Calculated properties

Task: estimate the r²SCAN result for Zn2PI (space group No. 122).
Answer: κL along a at room temperature (BTE, r2SCAN) 1.05 W/m-K, lattice thermal cond. κ_latt ∥ b (T = 300 K, r2SCAN, Boltzmann eq.) 1.05 W/m-K, lattice contribution to the c-axis thermal conductivity at room temperature from Boltzmann transport theory at the r2SCAN level 1.13 W/m-K, thermal-conductivity-weighted median phonon mean free path at room temperature from r2SCAN BTE calculations 6.9 nm, isotropic average of the lattice thermal conductivity tensor at room temperature without isotopic disorder (phonon Boltzmann equation, r2SCAN meta-GGA) 1.08 W/m-K and four-phonon scattering fraction for heat-carrying modes at room temperature from the Boltzmann transport equation with r2SCAN 27.0 %

Q: What does r²SCAN give for Sc3AuN (space group No. 74) (remark: without scattering by electrons; metallic, and in good metals electrons carry most of the heat; the lattice part leaves out scattering by electrons, so may be too high)?
A: The κL along a at room temperature (BTE, r2SCAN) is 5.22 W/m-K, the lattice thermal cond. κ_latt ∥ b (T = 300 K, r2SCAN, Boltzmann eq.) is 4.78 W/m-K, the lattice contribution to the c-axis thermal conductivity at room temperature from Boltzmann transport theory at the r2SCAN level is 5.25 W/m-K, the isotropic average of the lattice thermal conductivity tensor at room temperature without isotopic disorder (phonon Boltzmann equation, r2SCAN meta-GGA) is 5.09 W/m-K and the highest principal lattice thermal conductivity (LTC) at room temperature from an r2SCAN phonon BTE calculation is 5.25 W/m-K.

Q: What does r²SCAN+rVV10 give for Tb3AlS6 (space group Cmc21)?
A: The κL along a at room temperature (BTE, r2SCAN) is 4.22 W/m-K, the lattice thermal cond. κ_latt ∥ b (T = 300 K, r2SCAN, Boltzmann eq.) is 3.15 W/m-K, the lattice contribution to the c-axis thermal conductivity at room temperature from Boltzmann transport theory at the r2SCAN level is 4.21 W/m-K, the thermal-conductivity-weighted median phonon mean free path at room temperature from r2SCAN BTE calculations is 83.4 nm, the isotropic average of the lattice thermal conductivity tensor at room temperature without isotopic disorder (phonon Boltzmann equation, r2SCAN meta-GGA) is 3.87 W/m-K and the four-phonon scattering fraction for heat-carrying modes at room temperature from the Boltzmann transport equation with r2SCAN is 4.4 %.

Q: What does r²SCAN give for SrCa2O3 (space group No. 164)?
A: The κL along a at room temperature (BTE, r2SCAN) is 9.52 W/m-K, the lattice thermal cond. κ_latt ∥ b (T = 300 K, r2SCAN, Boltzmann eq.) is 9.52 W/m-K, the lattice contribution to the c-axis thermal conductivity at room temperature from Boltzmann transport theory at the r2SCAN level is 8.27 W/m-K, the thermal-conductivity-weighted median phonon mean free path at room temperature from r2SCAN BTE calculations is 31.7 nm, the isotropic average of the lattice thermal conductivity tensor at room temperature without isotopic disorder (phonon Boltzmann equation, r2SCAN meta-GGA) is 9.19 W/m-K and the four-phonon scattering fraction for heat-carrying modes at room temperature from the Boltzmann transport equation with r2SCAN is 6.5 %.

Q: What does r²SCAN give for In2S3 (space group R-3c)?
A: The κL along a at room temperature (BTE, r2SCAN) is 3.49 W/m-K, the lattice thermal cond. κ_latt ∥ b (T = 300 K, r2SCAN, Boltzmann eq.) is 3.49 W/m-K, the lattice contribution to the c-axis thermal conductivity at room temperature from Boltzmann transport theory at the r2SCAN level is 4.44 W/m-K, the thermal-conductivity-weighted median phonon mean free path at room temperature from r2SCAN BTE calculations is 58.3 nm, the isotropic average of the lattice thermal conductivity tensor at room temperature without isotopic disorder (phonon Boltzmann equation, r2SCAN meta-GGA) is 3.81 W/m-K and the four-phonon scattering fraction for heat-carrying modes at room temperature from the Boltzmann transport equation with r2SCAN is 7.7 %.

Task: estimate the r²SCAN result for CdZnGe2P4 (space group No. 82).
Answer: κL along a at room temperature (BTE, r2SCAN) 19.45 W/m-K, lattice thermal cond. κ_latt ∥ b (T = 300 K, r2SCAN, Boltzmann eq.) 19.45 W/m-K, lattice contribution to the c-axis thermal conductivity at room temperature from Boltzmann transport theory at the r2SCAN level 19.37 W/m-K, thermal-conductivity-weighted median phonon mean free path at room temperature from r2SCAN BTE calculations 370.6 nm, isotropic average of the lattice thermal conductivity tensor at room temperature without isotopic disorder (phonon Boltzmann equation, r2SCAN meta-GGA) 20.65 W/m-K and four-phonon scattering fraction for heat-carrying modes at room temperature from the Boltzmann transport equation with r2SCAN 8.6 %

Task: estimate the r²SCAN+rVV10 result for Sr3Se2S (space group No. 9).
Answer: κL along a at room temperature (BTE, r2SCAN) 2.46 W/m-K, lattice thermal cond. κ_latt ∥ b (T = 300 K, r2SCAN, Boltzmann eq.) 2.24 W/m-K, lattice contribution to the c-axis thermal conductivity at room temperature from Boltzmann transport theory at the r2SCAN level 2.54 W/m-K, thermal-conductivity-weighted median phonon mean free path at room temperature from r2SCAN BTE calculations 10.6 nm, isotropic average of the lattice thermal conductivity tensor at room temperature without isotopic disorder (phonon Boltzmann equation, r2SCAN meta-GGA) 2.43 W/m-K and four-phonon scattering fraction for heat-carrying modes at room temperature from the Boltzmann transport equation with r2SCAN 9.2 %

Task: estimate the r²SCAN+rVV10 result for Nd2GaSe (space group Cmcm) (remark: without scattering by electrons; metallic, and in good metals electrons carry most of the heat; the lattice part leaves out scattering by electrons, so may be too high).
Answer: κL along a at room temperature (BTE, r2SCAN) 7.33 W/m-K, lattice thermal cond. κ_latt ∥ b (T = 300 K, r2SCAN, Boltzmann eq.) 3.53 W/m-K, lattice contribution to the c-axis thermal conductivity at room temperature from Boltzmann transport theory at the r2SCAN level 7.29 W/m-K, isotropic average of the lattice thermal conductivity tensor at room temperature without isotopic disorder (phonon Boltzmann equation, r2SCAN meta-GGA) 6.20 W/m-K and highest principal lattice thermal conductivity (LTC) at room temperature from an r2SCAN phonon BTE calculation 7.33 W/m-K

Q: What does r²SCAN give for HoFeO3 (space group Pnma) (remark: without scattering by spins)?
A: The κL along a at room temperature (BTE, r2SCAN) is 4.89 W/m-K, the lattice thermal cond. κ_latt ∥ b (T = 300 K, r2SCAN, Boltzmann eq.) is 4.70 W/m-K, the lattice contribution to the c-axis thermal conductivity at room temperature from Boltzmann transport theory at the r2SCAN level is 5.07 W/m-K, the isotropic average of the lattice thermal conductivity tensor at room temperature without isotopic disorder (phonon Boltzmann equation, r2SCAN meta-GGA) is 4.91 W/m-K and the highest principal lattice thermal conductivity (LTC) at room temperature from an r2SCAN phonon BTE calculation is 5.07 W/m-K.

Task: estimate the r²SCAN result for NaScGe2O6 (space group C2/c).
Answer: κL along a at room temperature (BTE, r2SCAN) 2.59 W/m-K, lattice thermal cond. κ_latt ∥ b (T = 300 K, r2SCAN, Boltzmann eq.) 2.69 W/m-K, lattice contribution to the c-axis thermal conductivity at room temperature from Boltzmann transport theory at the r2SCAN level 3.98 W/m-K, thermal-conductivity-weighted median phonon mean free path at room temperature from r2SCAN BTE calculations 14.8 nm, isotropic average of the lattice thermal conductivity tensor at room temperature without isotopic disorder (phonon Boltzmann equation, r2SCAN meta-GGA) 3.07 W/m-K and four-phonon scattering fraction for heat-carrying modes at room temperature from the Boltzmann transport equation with r2SCAN 20.5 %

Task: estimate the r²SCAN result for Ba3Ca2Si2N6 (space group No. 15).
Answer: κL along a at room temperature (BTE, r2SCAN) 2.87 W/m-K, lattice thermal cond. κ_latt ∥ b (T = 300 K, r2SCAN, Boltzmann eq.) 2.49 W/m-K, lattice contribution to the c-axis thermal conductivity at room temperature from Boltzmann transport theory at the r2SCAN level 2.47 W/m-K, thermal-conductivity-weighted median phonon mean free path at room temperature from r2SCAN BTE calculations 30.0 nm, isotropic average of the lattice thermal conductivity tensor at room temperature without isotopic disorder (phonon Boltzmann equation, r2SCAN meta-GGA) 2.61 W/m-K and four-phonon scattering fraction for heat-carrying modes at room temperature from the Boltzmann transport equation with r2SCAN 7.0 %

Task: estimate the r²SCAN+rVV10 result for tetraindium triselenide (space group No. 58).
Answer: κL along a at room temperature (BTE, r2SCAN) 0.66 W/m-K, lattice thermal cond. κ_latt ∥ b (T = 300 K, r2SCAN, Boltzmann eq.) 0.56 W/m-K, lattice contribution to the c-axis thermal conductivity at room temperature from Boltzmann transport theory at the r2SCAN level 1.20 W/m-K, thermal-conductivity-weighted median phonon mean free path at room temperature from r2SCAN BTE calculations 27.3 nm, isotropic average of the lattice thermal conductivity tensor at room temperature without isotopic disorder (phonon Boltzmann equation, r2SCAN meta-GGA) 0.81 W/m-K and four-phonon scattering fraction for heat-carrying modes at room temperature from the Boltzmann transport equation with r2SCAN 15.9 %
Experiment gives In4Se3 (Pnnm) a thermal conductivity of 1 W/(m K) (polycrystal, 298 K, spark plasma sintered, micron-sized grains).

Q: What does r²SCAN give for Cu2ZnSiTe2Se2 (space group No. 5)?
A: The κL along a at room temperature (BTE, r2SCAN) is 5.55 W/m-K, the lattice thermal cond. κ_latt ∥ b (T = 300 K, r2SCAN, Boltzmann eq.) is 5.98 W/m-K, the lattice contribution to the c-axis thermal conductivity at room temperature from Boltzmann transport theory at the r2SCAN level is 6.04 W/m-K, the thermal-conductivity-weighted median phonon mean free path at room temperature from r2SCAN BTE calculations is 126.6 nm, the isotropic average of the lattice thermal conductivity tensor at room temperature without isotopic disorder (phonon Boltzmann equation, r2SCAN meta-GGA) is 5.83 W/m-K and the proportion of the scattering of heat-conducting phonons due to four-phonon processes at room temperature with the r²SCAN meta-GGA is 12.6 %.

Q: What does r²SCAN give for sulvanite copper niobium selenide?
A: The κL along a at room temperature (BTE, r2SCAN) is 5.63 W/m-K, the lattice thermal cond. κ_latt ∥ b (T = 300 K, r2SCAN, Boltzmann eq.) is 5.63 W/m-K, the lattice contribution to the c-axis thermal conductivity at room temperature from Boltzmann transport theory at the r2SCAN level is 5.63 W/m-K, the thermal-conductivity-weighted median phonon mean free path at room temperature from r2SCAN BTE calculations is 91.5 nm, the isotropic average of the lattice thermal conductivity tensor at room temperature without isotopic disorder (phonon Boltzmann equation, r2SCAN meta-GGA) is 5.72 W/m-K and the four-phonon scattering fraction for heat-carrying modes at room temperature from the Boltzmann transport equation with r2SCAN is 11.3 %.

Q: What does r²SCAN+rVV10 give for ZnIn2SnSb4 (space group No. 121)?
A: The κL along a at room temperature (BTE, r2SCAN) is 11.19 W/m-K, the lattice thermal cond. κ_latt ∥ b (T = 300 K, r2SCAN, Boltzmann eq.) is 11.19 W/m-K, the lattice contribution to the c-axis thermal conductivity at room temperature from Boltzmann transport theory at the r2SCAN level is 10.70 W/m-K, the thermal-conductivity-weighted median phonon mean free path at room temperature from r2SCAN BTE calculations is 209.6 nm, the isotropic average of the lattice thermal conductivity tensor at room temperature without isotopic disorder (phonon Boltzmann equation, r2SCAN meta-GGA) is 11.14 W/m-K and the four-phonon scattering fraction for heat-carrying modes at room temperature from the Boltzmann transport equation with r2SCAN is 19.9 %.

Task: estimate the r²SCAN result for SrMn2P2 (space group No. 139) (remark: without scattering by spins).
Answer: κL along a at room temperature (BTE, r2SCAN) 6.52 W/m-K, lattice thermal cond. κ_latt ∥ b (T = 300 K, r2SCAN, Boltzmann eq.) 6.52 W/m-K, lattice contribution to the c-axis thermal conductivity at room temperature from Boltzmann transport theory at the r2SCAN level 2.89 W/m-K, isotropic average of the lattice thermal conductivity tensor at room temperature without isotopic disorder (phonon Boltzmann equation, r2SCAN meta-GGA) 5.32 W/m-K and highest principal lattice thermal conductivity (LTC) at room temperature from an r2SCAN phonon BTE calculation 6.52 W/m-K

Task: estimate the r²SCAN+rVV10 result for BiInS (space group C2/m).
Answer: κL along a at room temperature (BTE, r2SCAN) 1.33 W/m-K, lattice thermal cond. κ_latt ∥ b (T = 300 K, r2SCAN, Boltzmann eq.) 6.21 W/m-K, lattice contribution to the c-axis thermal conductivity at room temperature from Boltzmann transport theory at the r2SCAN level 1.96 W/m-K, thermal-conductivity-weighted median phonon mean free path at room temperature from r2SCAN BTE calculations 36.7 nm, isotropic average of the lattice thermal conductivity tensor at room temperature without isotopic disorder (phonon Boltzmann equation, r2SCAN meta-GGA) 3.07 W/m-K and four-phonon scattering fraction for heat-carrying modes at room temperature from the Boltzmann transport equation with r2SCAN 10.7 %

Task: estimate the r²SCAN+rVV10 result for Al4SnSb2Te (space group No. 121).
Answer: κL along a at room temperature (BTE, r2SCAN) 28.18 W/m-K, lattice thermal cond. κ_latt ∥ b (T = 300 K, r2SCAN, Boltzmann eq.) 28.18 W/m-K, lattice contribution to the c-axis thermal conductivity at room temperature from Boltzmann transport theory at the r2SCAN level 24.33 W/m-K, thermal-conductivity-weighted median phonon mean free path at room temperature from r2SCAN BTE calculations 279.2 nm, isotropic average of the lattice thermal conductivity tensor at room temperature without isotopic disorder (phonon Boltzmann equation, r2SCAN meta-GGA) 28.42 W/m-K and four-phonon scattering fraction for heat-carrying modes at room temperature from the Boltzmann transport equation with r2SCAN 15.0 %

Q: What does r²SCAN give for scandium carbodiimide (space group No. 167)?
A: The κL along a at room temperature (BTE, r2SCAN) is 4.11 W/m-K, the lattice thermal cond. κ_latt ∥ b (T = 300 K, r2SCAN, Boltzmann eq.) is 4.11 W/m-K, the lattice contribution to the c-axis thermal conductivity at room temperature from Boltzmann transport theory at the r2SCAN level is 6.43 W/m-K, the thermal-conductivity-weighted median phonon mean free path at room temperature from r2SCAN BTE calculations is 15.8 nm, the isotropic average of the lattice thermal conductivity tensor at room temperature without isotopic disorder (phonon Boltzmann equation, r2SCAN meta-GGA) is 4.89 W/m-K and the four-phonon scattering fraction for heat-carrying modes at room temperature from the Boltzmann transport equation with r2SCAN is 39.4 %.

Q: What does r²SCAN give for Sr4Ti3O10 (space group No. 139)?
A: The κL along a at room temperature (BTE, r2SCAN) is 4.89 W/m-K, the lattice thermal cond. κ_latt ∥ b (T = 300 K, r2SCAN, Boltzmann eq.) is 4.89 W/m-K, the lattice contribution to the c-axis thermal conductivity at room temperature from Boltzmann transport theory at the r2SCAN level is 2.21 W/m-K, the thermal-conductivity-weighted median phonon mean free path at room temperature from r2SCAN BTE calculations is 2.0 nm, the isotropic average of the lattice thermal conductivity tensor at room temperature without isotopic disorder (phonon Boltzmann equation, r2SCAN meta-GGA) is 4.01 W/m-K and the four-phonon scattering fraction for heat-carrying modes at room temperature from the Boltzmann transport equation with r2SCAN is 16.9 %.

Task: estimate the r²SCAN result for Dy5Ru2Te2 (space group No. 64) (remark: without scattering by electrons; metallic, and in good metals electrons carry most of the heat; the lattice part leaves out scattering by electrons, so may be too high).
Answer: κL along a at room temperature (BTE, r2SCAN) 0.48 W/m-K, lattice thermal cond. κ_latt ∥ b (T = 300 K, r2SCAN, Boltzmann eq.) 0.60 W/m-K, lattice contribution to the c-axis thermal conductivity at room temperature from Boltzmann transport theory at the r2SCAN level 0.62 W/m-K, isotropic average of the lattice thermal conductivity tensor at room temperature without isotopic disorder (phonon Boltzmann equation, r2SCAN meta-GGA) 0.57 W/m-K and highest principal lattice thermal conductivity (LTC) at room temperature from an r2SCAN phonon BTE calculation 0.62 W/m-K

Task: estimate the r²SCAN+rVV10 result for silicon monotelluride (space group No. 36).
Answer: κL along a at room temperature (BTE, r2SCAN) 13.24 W/m-K, lattice thermal cond. κ_latt ∥ b (T = 300 K, r2SCAN, Boltzmann eq.) 1.58 W/m-K, lattice contribution to the c-axis thermal conductivity at room temperature from Boltzmann transport theory at the r2SCAN level 13.88 W/m-K, thermal-conductivity-weighted median phonon mean free path at room temperature from r2SCAN BTE calculations 27.9 nm, isotropic average of the lattice thermal conductivity tensor at room temperature without isotopic disorder (phonon Boltzmann equation, r2SCAN meta-GGA) 10.07 W/m-K and four-phonon scattering fraction for heat-carrying modes at room temperature from the Boltzmann transport equation with r2SCAN 9.7 %

Task: estimate the r²SCAN result for BaCaSn (space group No. 62).
Answer: κL along a at room temperature (BTE, r2SCAN) 1.50 W/m-K, lattice thermal cond. κ_latt ∥ b (T = 300 K, r2SCAN, Boltzmann eq.) 1.78 W/m-K, lattice contribution to the c-axis thermal conductivity at room temperature from Boltzmann transport theory at the r2SCAN level 1.50 W/m-K, thermal-conductivity-weighted median phonon mean free path at room temperature from r2SCAN BTE calculations 26.4 nm, isotropic average of the lattice thermal conductivity tensor at room temperature without isotopic disorder (phonon Boltzmann equation, r2SCAN meta-GGA) 1.62 W/m-K and four-phonon scattering fraction for heat-carrying modes at room temperature from the Boltzmann transport equation with r2SCAN 10.6 %

Q: What does r²SCAN give for HfTiO4 (space group P21212)?
A: The κL along a at room temperature (BTE, r2SCAN) is 4.99 W/m-K, the lattice thermal cond. κ_latt ∥ b (T = 300 K, r2SCAN, Boltzmann eq.) is 6.30 W/m-K, the lattice contribution to the c-axis thermal conductivity at room temperature from Boltzmann transport theory at the r2SCAN level is 3.39 W/m-K, the thermal-conductivity-weighted median phonon mean free path at room temperature from r2SCAN BTE calculations is 31.7 nm, the isotropic average of the lattice thermal conductivity tensor at room temperature without isotopic disorder (phonon Boltzmann equation, r2SCAN meta-GGA) is 4.91 W/m-K and the four-phonon scattering fraction for heat-carrying modes at room temperature from the Boltzmann transport equation with r2SCAN is 7.6 %.